Calculated properties

According to DFT-r2SCAN, NiAl (space group Pm-3m) (in tension along [221], other stresses relaxed) (remark: not checked against measurements; approximate; only a few wavevectors were tested) has an ideal strength (true stress, limited by phonon instability) of 19.6 GPa and a nominal tensile strain at the onset of instability of 9.9 %.
According to binary-encounter-Bethe (BEB) theory on G0W0 levels//ωB97X-D3(BJ), gaseous InMe2(OSiMe3) (name: dimethyl(trimethylsiloxo)indium) (remark: not checked against measurements) has an electron impact energy at maximum σ_ion of 73 eV.